Calculated properties

| Compound | Method | Remark | Formation energy (against CH4(g) and H2(g)) [eV] |
|---|---|---|---|
| CH2CH adsorbed on Si-terminated tetragonal WSi2(112) | r2SCAN+rVV10//rev-vdW-DF2 | the same calculation in rev-vdW-DF2 missed its lab check | 1.79 |